{"formula": "SnHfSi₂O₈", "sg": "P2/m, no. 10", "case": "fixed SnGeSi₂O₈ cell", "xc": "PBE0", "computed bandgap energy [eV]": 4.67}